Simulation summary

At the GFN1-xTB (tight binding) level, Sn<sub>2</sub>GeSi (Pmm2) ((001) biaxial strain, ε = +1%) shows a volume per atom of 27.8 Å3/atom. According to DFT-r2SCAN, Al<sub>3</sub>BN<sub>4</sub> (Cmc2<sub>1</sub>) has a lowest zone-centre optic mode frequency (negative when imaginary) of 239.5 cm-1, an orientationally averaged electronic relative permittivity ε<sub>r</sub>,∞ of 4.428 and a directionally averaged long-wavelength refractive index of 2.104.